First-principles data

Q: What does r2SCAN give for a Zn atom (with a share of the trapped electrons; neighbours O at 1.91, 1.94 and 1.94 Å; nearest metal Zn at 2.42 Å; 3.64 Å from the defect) at interstitial H (charge -1; as a hydroxyl; nearest metals In at 2.7 Å, In at 2.8 Å, Ga at 3.2 Å, In at 3.5 Å and Zn at 3.5 Å) in amorphous InGaZnO4 quenched at 270 K/ps (remark: a learned potential made the glass; it may ionize in a larger cell; metals trap two of the electrons, and in HSE06 such forms are almost never as stable as charge +1)?
A: The sphere-projected s population difference for the same atom (defective minus defect-free) is 0.05.